When ordered Ba₀.₇₅Ca₀.₂₅Si₂ in R32 is calculated with LDA (remark: doubtful: it includes the strain energy of another functional's geometry), the energy of mixing from BaSi2 and CaSi2 in the P4332 structure is 3.629 meV/atom.